V_O–2H complex near the Al2O3/Al0.25Ga0.75N(0001) interface, interface 1, Al0.25Ga0.75N (0001) (Ga face)/amorphous Al2O3, d = 0.8 Å into the Al2O3
functional: HISS
remark: one site in one model; a metastable level in HSE06; the passivant doesn't stay bonded at the defect; the same calculation in HSE06 missed its lab check
transition level above valence band of Al0.25Ga0.75N (+2/+1): 4.07 eV
transition level above valence band of Al0.25Ga0.75N (+1/0): 1.70 eV